1T-manganese diselenide, (0001) plane strained biaxially by +2.25%
functional: vdW-DF-cx
remark: without LO-TO splitting
top zone-centre optical mode: 276 cm⁻¹

Bi$_2$OS$_2$ [P4/nmm], under +4.5% shear between [001] and [100]
functional: rVV10
remark: without LO-TO splitting
top zone-centre optical mode: 446 cm⁻¹

Li$_5$Pt [P$\bar{6}$2m]
functional: HISS+SOC
remark: without LO-TO splitting
top zone-centre optical mode: 460 cm⁻¹

Ba$_3$Sb$_2$O$_8$ [R$\bar{3}$m], (0001) plane strained biaxially by +1.2%
functional: GGA-PBEsol
remark: without LO-TO splitting
top zone-centre optical mode: 752 cm⁻¹